Computed values

At the HSE06 (VASP, on relaxed structures) level, Si diffusion via Si⁰-Si⁺-O at the SiO2/Si(111) interface (model A, entry 19, d(Si-Si) = 2.30 Å, ∠Si-O-Si = 135°) shows a formation energy referenced to the atom in crystalline Si of 2.57 eV and an E_mig of 0.0290 eV.